DFT results

[HSE12] ordered Zn0.2Cd0.8S0.4Te0.6 [No. 8]: calculated E_gap = 1.45 eV
[HSE06] AgAu [No. 51], (110) surface, film 12.2 angstroms in thickness: calculated E_gap = 0.00 eV